Relaxed structures from a DFT study of interstitial Zr at the perfect 60° dislocation in Si (Fd-3m)

They can include metastable forms and reference structures, such as a clean host or a free molecule. Learned potentials proposed many of the starting structures, and made any amorphous part.

The defect in the dipole's cell (Si576Zr), relaxed in r2SCAN with forces of up to 0.12 eV/Å left:
577
Lattice="18.2425 -18.9558 -1.0481 21.6862 18.9558 0.6063 0 0 15.3992" pbc="T T T"
Si 23.821 -0.411 -0.208
Si 25.954 0.457 -0.203
Si 17.624 -2.76 -0.061
Si 19.825 -16.197 0.014
Si 22.11 -15.399 0.025
Si 15.475 -3.597 0.008
Si 22.112 -3.557 -0.038
Si 24.327 -2.744 -0.019
Si 15.487 -15.429 0.072
Si 15.64 -13.078 0.137
Si 22.276 -13.031 0.074
Si 24.549 -12.269 0.114
Si 17.846 -12.247 0.091
Si 17.893 -9.888 0.108
Si 24.596 -9.875 0.112
Si 20.104 -9.082 0.084
Si 13.5 -6.833 0.146
Si 20.052 -6.719 0.051
Si 26.851 -6.655 0.132
Si 15.641 -5.95 0.088
Si 22.264 -5.923 0.051
Si 11.297 -3.18 0.141
Si 13.54 -9.151 0.176
Si 26.853 -9.077 0.172
Si 29.111 -5.791 0.222
Si 29.141 -3.353 0.176
Si 11.341 -9.883 0.341
Si 10.892 -0.932 0.33
Si 31.565 -2.643 0.386
Si 9.129 -6.145 0.481
Si 38.802 -0.42 0.524
Si 32.253 -0.335 0.489
Si 34.518 0.402 0.536
Si 6.914 -6.787 0.602
Si 9.143 -3.859 0.587
Si 34.954 2.737 0.734
Si 4.992 -2.746 0.757
Si 30.794 3.84 0.9
Si 33.025 6.767 0.88
Si 5.433 -0.41 0.972
Si 7.708 0.311 1.04
Si 1.149 0.417 0.98
Si 30.81 6.125 0.998
Si 29.048 0.865 1.136
Si 8.4 2.621 1.135
Si 28.599 9.862 1.136
Si 28.644 3.12 1.293
Si 10.842 3.29 1.342
Si 10.842 5.744 1.298
Si 26.445 6.799 1.309
Si 13.093 9.055 1.324
Si 26.402 9.122 1.293
Si 24.305 13.069 1.347
Si 24.455 3.578 1.427
Si 17.676 5.914 1.427
Si 24.297 5.933 1.366
Si 13.096 6.631 1.362
Si 19.887 6.712 1.419
Si 19.838 9.075 1.398
Si 15.348 9.858 1.38
Si 22.047 9.886 1.363
Si 22.097 12.244 1.393
Si 15.401 12.252 1.388
Si 17.674 13.019 1.423
Si 24.459 15.421 1.421
Si 15.62 2.726 1.49
Si 22.306 2.746 1.518
Si 17.827 3.549 1.502
Si 17.865 15.385 1.493
Si 20.137 16.193 1.491
Si 13.974 -0.457 1.672
Si 20.54 -0.415 1.713
Si 27.181 -0.335 1.721
Si 16.112 0.389 1.657
Si 22.719 0.404 1.714
Si 18.756 -3.568 1.877
Si 25.549 -3.51 1.943
Si 14.371 -2.808 1.925
Si 20.942 -2.761 1.864
Si 16.525 -16.234 1.976
Si 18.76 -15.395 1.951
Si 18.932 -13.036 2.006
Si 21.17 -12.235 2
Si 21.221 -9.868 2.009
Si 16.796 -9.098 2.038
Si 23.459 -9.081 2.026
Si 16.738 -6.744 2.013
Si 23.421 -6.702 1.988
Si 18.923 -5.928 1.968
Si 25.658 -5.892 2.031
Si 12.361 -3.908 2.046
Si 27.797 -2.637 2.007
Si 14.576 -12.263 2.07
Si 14.612 -9.926 2.097
Si 27.977 -9.924 2.118
Si 12.435 -6.19 2.123
Si 30.24 -6.644 2.164
Si 10.237 -9.165 2.305
Si 32.525 -5.889 2.261
Si 32.653 -3.503 2.316
Si 31.165 0.7 2.291
Si 10.23 -6.865 2.366
Si 34.997 -2.763 2.366
Si 8.127 -2.952 2.548
Si 35.51 -0.432 2.455
Si 37.775 0.387 2.467
Si 5.868 -5.965 2.55
Si 5.941 -3.637 2.649
Si 33.953 3.611 2.674
Si 10.847 -0.899 2.776
Si 31.747 2.929 2.767
Si 34.056 5.941 2.776
Si 2.188 -0.394 2.907
Si 4.477 0.407 2.942
Si 8.569 -0.669 2.96
Si 4.953 2.744 2.998
Si 29.718 6.824 2.972
Si 29.699 9.128 3.034
Si 7.3 3.466 3.063
Si 7.421 5.857 3.096
Si 27.556 6.031 3.217
Si 9.71 6.597 3.201
Si 11.97 9.888 3.236
Si 25.314 9.929 3.213
Si 12.149 2.625 3.321
Si 27.651 3.701 3.33
Si 14.287 5.876 3.308
Si 21.006 5.919 3.347
Si 16.521 6.692 3.342
Si 23.185 6.742 3.283
Si 16.485 9.071 3.314
Si 23.135 9.093 3.277
Si 18.723 9.861 3.325
Si 18.778 12.229 3.344
Si 25.349 12.257 3.254
Si 21.017 13.034 3.332
Si 18.987 2.75 3.446
Si 25.555 2.794 3.368
Si 14.396 3.494 3.381
Si 21.169 3.559 3.423
Si 21.2 15.393 3.403
Si 23.44 16.223 3.378
Si 12.69 0.306 3.501
Si 17.22 -0.423 3.622
Si 19.382 0.404 3.607
Si 26.085 0.481 3.636
Si 23.919 -0.397 3.664
Si 15.483 -3.602 3.849
Si 22.106 -3.556 3.811
Si 17.628 -2.767 3.789
Si 24.323 -2.744 3.832
Si 19.821 -16.195 3.866
Si 15.465 -15.432 3.907
Si 22.104 -15.393 3.876
Si 22.272 -13.028 3.924
Si 17.84 -12.251 3.939
Si 20.101 -9.085 3.932
Si 20.049 -6.72 3.898
Si 15.64 -5.957 3.942
Si 22.263 -5.923 3.899
Si 11.221 -2.999 3.857
Si 15.63 -13.078 3.976
Si 24.546 -12.266 3.962
Si 17.889 -9.891 3.957
Si 24.593 -9.874 3.961
Si 26.85 -9.078 4.023
Si 13.512 -6.874 4.05
Si 26.841 -6.655 3.98
Si 29.093 -5.772 4.05
Si 29.077 -3.325 4.002
Si 13.543 -9.185 4.055
Si 11.337 -9.908 4.197
Si 31.503 -2.651 4.217
Si 32.061 -0.317 4.23
Si 9.139 -6.098 4.319
Si 34.401 0.405 4.338
Si 6.926 -6.758 4.444
Si 9.137 -3.798 4.413
Si 38.798 -0.427 4.382
Si 5.021 -2.747 4.623
Si 34.922 2.731 4.566
Si 33.015 6.739 4.737
Si 1.129 0.42 4.827
Si 30.8 3.776 4.774
Si 5.538 -0.422 4.862
Si 30.801 6.077 4.86
Si 7.881 0.29 4.978
Si 8.434 2.626 4.996
Si 28.603 9.888 4.982
Si 26.431 6.848 5.108
Si 26.399 9.161 5.115
Si 10.857 3.297 5.201
Si 10.848 5.747 5.154
Si 24.286 5.971 5.2
Si 13.1 6.631 5.217
Si 13.092 9.054 5.179
Si 19.838 9.073 5.248
Si 15.346 9.858 5.233
Si 22.048 9.885 5.213
Si 22.1 12.244 5.244
Si 15.395 12.251 5.241
Si 24.313 13.064 5.205
Si 15.611 2.724 5.338
Si 28.711 2.972 5.299
Si 24.425 3.627 5.254
Si 17.674 5.909 5.278
Si 19.886 6.708 5.271
Si 17.668 13.017 5.273
Si 17.834 15.383 5.334
Si 24.48 15.419 5.284
Si 20.117 16.188 5.335
Si 22.293 2.759 5.359
Si 17.825 3.542 5.355
Si 13.844 -0.502 5.495
Si 20.54 -0.41 5.542
Si 16.01 0.377 5.493
Si 22.702 0.415 5.526
Si 27.239 -0.325 5.625
Si 18.749 -3.572 5.725
Si 20.925 -2.757 5.704
Si 16.5 -16.234 5.82
Si 18.746 -15.402 5.8
Si 23.414 -6.705 5.84
Si 18.928 -5.93 5.818
Si 12.293 -3.739 5.81
Si 25.527 -3.511 5.797
Si 14.379 -2.811 5.763
Si 18.923 -13.042 5.856
Si 14.592 -12.278 5.926
Si 21.164 -12.24 5.852
Si 21.215 -9.872 5.86
Si 16.8 -9.097 5.889
Si 23.454 -9.085 5.877
Si 16.745 -6.742 5.863
Si 12.389 -6.064 5.939
Si 25.648 -5.892 5.881
Si 27.771 -2.642 5.872
Si 14.628 -9.952 5.957
Si 27.975 -9.917 5.969
Si 30.227 -6.613 6.006
Si 10.242 -9.146 6.145
Si 32.516 -5.872 6.107
Si 10.223 -6.843 6.206
Si 32.625 -3.481 6.162
Si 34.975 -2.758 6.211
Si 31.366 0.644 6.247
Si 35.435 -0.42 6.273
Si 37.733 0.386 6.303
Si 5.885 -5.958 6.406
Si 8.189 -2.95 6.422
Si 29.084 0.862 6.371
Si 5.986 -3.627 6.514
Si 33.996 3.618 6.538
Si 31.81 2.926 6.639
Si 34.071 5.945 6.632
Si 2.171 -0.393 6.733
Si 4.44 0.418 6.75
Si 4.953 2.749 6.839
Si 29.712 6.845 6.812
Si 8.771 -0.726 6.918
Si 7.3 3.481 6.903
Si 7.42 5.868 6.942
Si 29.705 9.147 6.875
Si 27.507 6.175 7.042
Si 27.571 3.892 7.105
Si 9.709 6.606 7.05
Si 23.192 6.75 7.138
Si 23.14 9.098 7.129
Si 11.964 9.906 7.082
Si 25.328 9.913 7.072
Si 25.366 12.249 7.109
Si 12.152 2.593 7.181
Si 25.519 2.871 7.179
Si 14.394 3.481 7.235
Si 14.285 5.865 7.16
Si 21.013 5.92 7.199
Si 16.518 6.687 7.193
Si 16.483 9.067 7.163
Si 18.72 9.858 7.174
Si 18.775 12.226 7.191
Si 21.012 13.03 7.179
Si 21.186 15.389 7.243
Si 23.423 16.225 7.216
Si 18.993 2.75 7.299
Si 21.177 3.56 7.28
Si 17.219 -0.419 7.441
Si 12.754 0.279 7.425
Si 19.394 0.403 7.443
Si 25.911 0.549 7.369
Si 23.809 -0.389 7.492
Si 22.077 -3.553 7.648
Si 17.625 -2.761 7.636
Si 19.823 -16.199 7.712
Si 22.109 -15.4 7.724
Si 22.256 -5.919 7.748
Si 15.476 -3.598 7.706
Si 24.275 -2.734 7.664
Si 15.475 -15.435 7.774
Si 15.633 -13.083 7.838
Si 22.275 -13.032 7.774
Si 17.84 -12.25 7.792
Si 24.548 -12.268 7.815
Si 17.889 -9.891 7.808
Si 24.594 -9.873 7.812
Si 20.1 -9.084 7.784
Si 13.499 -6.836 7.845
Si 20.047 -6.721 7.751
Si 26.838 -6.645 7.832
Si 15.64 -5.952 7.787
Si 11.3 -3.179 7.842
Si 13.537 -9.156 7.875
Si 26.849 -9.071 7.873
Si 29.088 -5.753 7.908
Si 29.052 -3.293 7.881
Si 11.337 -9.889 8.041
Si 10.894 -0.931 8.031
Si 31.504 -2.647 8.098
Si 9.13 -6.142 8.181
Si 38.794 -0.423 8.219
Si 32.175 -0.341 8.19
Si 34.466 0.398 8.245
Si 6.916 -6.783 8.302
Si 9.146 -3.856 8.288
Si 34.938 2.73 8.436
Si 4.994 -2.745 8.456
Si 30.783 3.812 8.599
Si 33.019 6.758 8.579
Si 5.436 -0.41 8.671
Si 7.711 0.311 8.74
Si 1.146 0.414 8.677
Si 30.805 6.106 8.699
Si 28.962 0.892 8.83
Si 8.401 2.621 8.835
Si 28.599 9.867 8.836
Si 28.613 3.152 9.026
Si 10.843 3.29 9.042
Si 10.843 5.744 8.999
Si 26.434 6.826 9.013
Si 13.092 9.057 9.02
Si 26.398 9.142 8.994
Si 24.306 13.068 9.045
Si 24.438 3.628 9.12
Si 17.677 5.913 9.127
Si 24.283 5.969 9.062
Si 13.097 6.632 9.061
Si 19.888 6.713 9.119
Si 19.839 9.076 9.096
Si 15.347 9.863 9.079
Si 22.048 9.886 9.065
Si 22.098 12.243 9.092
Si 15.395 12.258 9.083
Si 17.669 13.021 9.118
Si 24.461 15.42 9.119
Si 15.623 2.724 9.191
Si 22.304 2.758 9.221
Si 17.83 3.548 9.204
Si 17.837 15.389 9.174
Si 20.121 16.189 9.18
Si 26.991 -0.294 9.3
Si 13.976 -0.457 9.373
Si 20.54 -0.406 9.415
Si 16.115 0.388 9.359
Si 22.718 0.417 9.419
Si 18.76 -15.397 9.648
Si 18.754 -3.565 9.579
Si 25.456 -3.48 9.622
Si 14.376 -2.808 9.626
Si 20.937 -2.754 9.565
Si 27.611 -2.524 9.63
Si 16.524 -16.236 9.674
Si 18.931 -13.036 9.704
Si 21.17 -12.234 9.699
Si 21.221 -9.866 9.708
Si 16.793 -9.099 9.738
Si 23.458 -9.073 9.725
Si 16.737 -6.745 9.713
Si 23.418 -6.692 9.687
Si 18.922 -5.926 9.668
Si 25.649 -5.865 9.727
Si 12.365 -3.908 9.747
Si 14.57 -12.269 9.771
Si 14.608 -9.93 9.797
Si 27.977 -9.917 9.815
Si 30.245 -6.626 9.837
Si 12.436 -6.19 9.823
Si 10.237 -9.164 10.004
Si 32.529 -5.878 9.959
Si 32.65 -3.489 10.018
Si 31.103 0.684 10.031
Si 10.231 -6.864 10.066
Si 34.996 -2.761 10.062
Si 35.502 -0.431 10.146
Si 8.127 -2.951 10.248
Si 37.771 0.383 10.162
Si 5.867 -5.963 10.251
Si 5.941 -3.636 10.349
Si 33.939 3.598 10.376
Si 10.848 -0.898 10.476
Si 31.726 2.915 10.486
Si 34.047 5.932 10.477
Si 2.19 -0.396 10.602
Si 4.478 0.407 10.639
Si 8.57 -0.669 10.66
Si 4.954 2.744 10.697
Si 29.716 6.825 10.669
Si 29.7 9.128 10.732
Si 7.3 3.467 10.762
Si 7.422 5.859 10.796
Si 27.546 6.059 10.918
Si 9.71 6.601 10.9
Si 11.969 9.898 10.927
Si 25.311 9.936 10.918
Si 12.15 2.625 11.022
Si 25.543 2.829 11.035
Si 27.635 3.739 11.048
Si 14.288 5.876 11.006
Si 21.005 5.923 11.049
Si 16.522 6.692 11.041
Si 23.185 6.744 10.995
Si 16.486 9.072 11.011
Si 23.135 9.094 10.983
Si 18.724 9.861 11.023
Si 18.777 12.229 11.039
Si 25.347 12.262 10.957
Si 21.017 13.032 11.03
Si 18.99 2.751 11.15
Si 14.397 3.493 11.081
Si 21.17 3.565 11.128
Si 21.194 15.392 11.093
Si 23.437 16.221 11.073
Si 12.691 0.306 11.202
Si 17.224 -0.422 11.326
Si 19.387 0.404 11.313
Si 26.07 0.543 11.318
Zr 28.841 -0.817 11.433
Si 23.928 -0.383 11.366
Si 22.102 -3.543 11.52
Si 17.633 -2.766 11.495
Si 19.824 -16.194 11.563
Si 15.478 -15.421 11.606
Si 22.107 -15.39 11.574
Si 22.276 -13.023 11.622
Si 17.846 -12.245 11.638
Si 20.104 -9.079 11.632
Si 20.053 -6.713 11.598
Si 15.64 -5.958 11.643
Si 22.265 -5.912 11.6
Si 15.487 -3.602 11.552
Si 11.222 -3 11.556
Si 24.314 -2.73 11.552
Si 15.637 -13.07 11.675
Si 24.55 -12.259 11.661
Si 17.892 -9.885 11.656
Si 24.599 -9.864 11.658
Si 26.857 -9.064 11.719
Si 13.512 -6.876 11.749
Si 26.843 -6.631 11.674
Si 29.117 -5.792 11.745
Si 13.541 -9.187 11.755
Si 29.248 -3.366 11.772
Si 11.334 -9.913 11.896
Si 9.138 -6.098 12.019
Si 31.61 -2.646 11.989
Si 32.085 -0.3 11.983
Si 34.439 0.425 12.044
Si 6.925 -6.758 12.143
Si 9.137 -3.799 12.112
Si 38.807 -0.428 12.073
Si 5.017 -2.747 12.322
Si 34.939 2.746 12.267
Si 33.008 6.732 12.437
Si 1.135 0.422 12.521
Si 30.782 3.764 12.486
Si 5.536 -0.421 12.561
Si 30.792 6.068 12.558
Si 7.88 0.29 12.677
Si 8.434 2.627 12.695
Si 28.601 9.888 12.68
Si 26.426 6.854 12.815
Si 26.396 9.165 12.819
Si 10.857 3.298 12.9
Si 10.849 5.749 12.852
Si 24.292 5.95 12.907
Si 13.1 6.635 12.912
Si 13.095 9.059 12.872
Si 19.838 9.074 12.949
Si 15.349 9.86 12.93
Si 22.049 9.883 12.92
Si 22.1 12.243 12.947
Si 15.401 12.252 12.936
Si 24.311 13.065 12.908
Si 15.611 2.725 13.038
Si 28.701 2.91 12.972
Si 24.44 3.597 12.966
Si 17.674 5.91 12.979
Si 19.886 6.71 12.973
Si 17.673 13.017 12.97
Si 17.847 15.381 13.026
Si 24.475 15.42 12.983
Si 20.124 16.187 13.028
Si 22.297 2.759 13.061
Si 17.826 3.542 13.056
Si 13.844 -0.503 13.196
Si 20.553 -0.409 13.248
Si 16.011 0.377 13.194
Si 22.716 0.419 13.232
Si 18.758 -3.568 13.435
Si 20.938 -2.756 13.421
Si 27.199 -0.404 13.391
Si 16.513 -16.228 13.518
Si 18.755 -15.397 13.498
Si 23.422 -6.696 13.538
Si 18.932 -5.925 13.52
Si 12.292 -3.741 13.509
Si 25.564 -3.503 13.493
Si 14.378 -2.812 13.463
Si 18.929 -13.037 13.555
Si 14.602 -12.266 13.625
Si 21.169 -12.235 13.55
Si 21.221 -9.866 13.558
Si 16.805 -9.09 13.589
Si 23.461 -9.078 13.576
Si 16.749 -6.737 13.564
Si 12.387 -6.066 13.639
Si 25.662 -5.885 13.584
Si 27.846 -2.697 13.637
Si 14.634 -9.943 13.656
Si 27.981 -9.911 13.664
Si 30.248 -6.619 13.711
Si 10.239 -9.15 13.844
Si 32.539 -5.868 13.808
Si 10.221 -6.846 13.905
Si 32.727 -3.479 13.898
Si 35.041 -2.756 13.927
Si 35.48 -0.415 13.971
Si 37.762 0.391 13.997
Si 31.425 0.685 13.984
Si 5.884 -5.959 14.106
Si 8.186 -2.951 14.121
Si 29.132 0.811 14.071
Si 5.983 -3.628 14.213
Si 34.022 3.64 14.237
Si 34.083 5.961 14.331
Si 2.17 -0.391 14.433
Si 4.439 0.42 14.449
Si 31.837 2.965 14.351
Si 4.954 2.751 14.538
Si 29.707 6.841 14.509
Si 8.768 -0.726 14.618
Si 7.301 3.483 14.602
Si 7.422 5.87 14.64
Si 29.7 9.142 14.572
Si 27.509 6.141 14.73
Si 9.712 6.609 14.747
Si 27.579 3.851 14.787
Si 23.199 6.731 14.844
Si 23.143 9.086 14.834
Si 11.974 9.903 14.779
Si 25.328 9.909 14.777
Si 25.364 12.247 14.812
Si 12.151 2.593 14.879
Si 25.545 2.801 14.89
Si 14.392 3.483 14.934
Si 14.283 5.868 14.858
Si 21.014 5.918 14.9
Si 16.517 6.687 14.891
Si 16.483 9.067 14.862
Si 18.72 9.859 14.874
Si 18.775 12.226 14.892
Si 21.012 13.032 14.88
Si 21.187 15.391 14.944
Si 23.422 16.227 14.916
Si 18.995 2.749 14.999
Si 21.179 3.558 14.98
Si 17.221 -0.418 15.141
Si 12.751 0.279 15.123
Si 19.397 0.402 15.142
